HSE06 at r2SCAN's lattice run on quartz (silicon dioxide) (space group P3₂21), Fᵢ–S_O pair, charge 0, C1 symmetry, atom: the defect's F, with 1 Si as neighbours finished: single-atom (Einstein) wavenumber (stiffest axis, with all other atoms held) = 725 cm-1
HSE06 at r2SCAN's lattice run on 4H-SiC (space group P63mc), P on Si's site, 4H polytype, charge +1, C3v symmetry, atom: the defect's P, with 4 C as neighbours finished: single-atom (Einstein) wavenumber (stiffest axis, with all other atoms held) = 528 cm-1